Simulation summary

| crystal | space group | functional | largest altermagnetic splitting [eV] | mean altermagnetic splitting [eV] | lead of the best altermagnetic order over the best other [meV per magnetic atom] |
|---|---|---|---|---|---|
| CrF₃ | R3̄c | r²SCAN+U | 0.08 | 0.015 | 2.6 |
| orthorhombic perovskite FeTbO₃ | - | r²SCAN | 0.08 | 0.016 | 36.8 |
| Fe₄Ba₄O₁₁ | Amm2 | r²SCAN | 0.25 | 0.029 | 0.0 |
| double perovskite OsLa₂NaO₆ | - | r²SCAN | 0.06 | 0.012 | -0.9 |